| Crystal | Space group | Method | Remark | E_mix (ref. HgMg2S2Se and CdMg2S2Se, both R3m) [meV atom⁻¹] |
|---|---|---|---|---|
| Mg4HgCdS4Se2 | Pm | LDA | doubtful: it includes the strain energy of another functional's geometry | 0.057 |